Computed values

1. gaseous SiCl(NMe2)2, name: chlorobis(dimethylamido)silicon: binary-encounter-Bethe (BEB) theory on G0W0 levels//ωB97X-D3(BJ) (remark: not checked against measurements) electron-impact ionization rate coefficient (Maxwellian electrons, kT = 2 eV) 8.8e-16 m³/s, electron-impact ionization rate coefficient (Maxwellian electrons, kT = 3 eV) 5.9e-15 m³/s, electron-impact ionization rate coefficient (Maxwellian electrons, kT = 5 eV) 3.5e-14 m³/s, electron-impact ionization rate coefficient (Maxwellian electrons, kT = 10 eV) 1.7e-13 m³/s
2. diamond-cubic Ge, (Al(Ge)–Li(i)) defect complex, at the measured lattice, charge 0, C3v symmetry, atom: the defect's Li, with 1 Al and 9 Ge as neighbours: DFT (r2SCAN) single-atom (Einstein) wavenumber (stiffest axis, with all other atoms held) 353 cm-1, single-atom (Einstein) wavenumber (middle axis, with all other atoms held) 343 cm-1, single-atom (Einstein) wavenumber (softest axis, with all other atoms held) 341 cm-1